First-principles data

1. Cu8Si3Ge (I4mm): DFT-HSE06 (remark: doubtful: it includes the strain energy of another functional's geometry) energy of mixing from Cu2Ge and Cu2Si in the P4/nmm structure 3.848 meV/atom